Computed values

Al$_{4}$RhRu$_{3}$ (P4/mmm), P4/mmm ordered phase, 50% dissimilar pairs; vdW-DF-cx (remark: doubtful: it includes the strain energy of another functional's geometry); energy relative to the Im$\bar{3}$m ordering -3.540 meV/atom
AlCHfTa (P$\bar{3}$m1), P$\bar{3}$m1 ordered phase, 17% dissimilar pairs; PET-OMAD-S (machine-learned potential); atomic volume 15.1 Å³/atom
BaO$_{6}$SrZr$_{2}$ (Amm2); PBE; formation energy per atom -3.29 eV atom⁻¹
CoGeNi$_{3}$Si$_{3}$ (Pm), +2% isotropic strain within the (001) plane; MACE-MPA-0 (machine-learned potential); atomic volume 12.6 Å³/atom